CaCu5-type LaCu5 (P6/mmm): calculated and measured properties

Lattice constant a: expt.: 5.17 Å (Zn5Ca type) | calculated: r2SCAN 5.145 Å; PBEsol 5.094 Å; PBE 5.202 Å
Debye temperature: expt.: 258.9 K (Haucke compound, polycrystal, calorimetric, low-temperature calorimetry) | calculated: r2SCAN 262 K; PBEsol 278 K; PET-OMAD-S (machine-learned potential) 262.4 K; r²SCAN, from the elastic constants 262 K
Formation energy: expt.: -75.7 kJ/mol, or -0.131 eV/atom (formation enthalpy, 298 K) | calculated: r²SCAN+rVV10 -0.129 eV/atom; revTPSS -0.103 eV/atom; r2SCAN -0.138 eV/atom; PBEsol -0.133 eV/atom; SevenNet-l3i5 (machine-learned potential) -0.171 eV/atom; optB86b-vdW -0.154 eV/atom; vdW-DF-C09 -0.126 eV/atom; PET-MAD-S 1.6 (machine-learned potential) -0.155 eV/atom; PET-OMAD-S (machine-learned potential) -0.063 eV/atom; PET-OMat-S (machine-learned potential) -0.157 eV/atom; LDA -0.128 eV/atom; PBE -0.137 eV/atom; AM05 -0.107 eV/atom; MACE-MPA-0 (machine-learned potential) -0.163 eV/atom